Simulation summary

| formula | symmetry | method | remark | result |
|---|---|---|---|---|
| ScTiP | P4/nmm | DFT (r2SCAN) | - | DOS within ~0.4 eV of EF 0.744 states/eV per atom |
| HgCdSe2 | R3m | Stillinger-Weber (force field) | without LO-TO splitting | top zone-centre optical mode 254 cm-1 |